Calculated properties

A free-standing 1.21 nm diameter [100] nanowire of CoSi (space group P213) (48 atoms per repeat, as Co24Si24) was studied in RPBE on rescaled r2SCAN geometries (remark: functionals differ widely on its moments), where its largest atomic magnetic moment equals 0.81 μB, its lowest atomic magnetic moment (negative if opposed to the largest) equals -0.76 μB and its net sum of the atomic magnetic moments (per 48-atom cell) equals 1.43 μB.